DFT results

formula  theory  remark  ΔE for moving the solute from its most stable bulk Ir site to the segregation site (negative = downhill) [eV]
grain-boundary diffusion of Sb along the Σ11 (113)[1-10] symmetric tilt boundary of fcc Ir  DFT (r2SCAN)  this method missed its lab check  -0.63